Q: What does scalar-relativistic LDA give for an isolated pair of neutral Se and Sn atoms (lowest electronic state found, head-on collision, by centre-of-mass energy) (remark: not checked against measurements)?
A: The classical turning point at 1 eV is 1.763 angstrom, the classical turning point at 3 eV is 1.713 angstrom, the classical turning point at 10 eV is 1.590 angstrom, the classical turning point at 30 eV is 1.399 angstrom, the classical turning point at 100 eV is 1.137 angstrom and the classical turning point at 300 eV is 0.904 angstrom.